{"formula": "amorphous InGaZnO4", "case": "O atom (bonded to 1 Ga and 3 Zn; to 1 Ga and 2 Zn without the defect; 3.81 Å from the defect) at an O vacancy (charge 0; the missing O was bonded to 1 In, 1 Ga and 2 Zn; nearest metals Ga at 1.7 Å, Zn at 1.8 Å, Zn at 2.3 Å, In at 2.4 Å and Zn at 3.2 Å)", "xc": "HSE06 on r2SCAN geometries", "remark": "such values missed their lab check; a learned potential made the glass", "¹⁷O quadrupolar coupling constant C_Q [MHz]": -2.74}
{"formula": "amorphous In-Zn oxide (In:Zn = 1:1)", "case": "O atom (bonded to 4 In at 2.08 to 2.28 Å), defect-free, quenched sample 3", "xc": "r2SCAN with semicore states", "remark": "such values missed their lab check; a learned potential made the glass", "¹⁷O quadrupolar coupling constant C_Q [MHz]": 2.33}